According to DFT-PBEsol, PdZnIn4 (P4/mmm) (remark: without LO-TO splitting) has a highest Γ-point phonon frequency of 171 1/cm.
At the EAM (force field) level, TaW₄Mo (P2₁/m) (remark: without LO-TO splitting) shows a highest Γ-point phonon frequency of 244 1/cm.
According to EAM (force field), Co₂PtPd (P4/mmm) (remark: without LO-TO splitting) has a highest Γ-point phonon frequency of 254 1/cm.
At the PET-OMat-S (machine-learned potential) level, Rh₄PdGa₅ (P4/mmm) (remark: without LO-TO splitting) shows a highest Γ-point phonon frequency of 227 1/cm.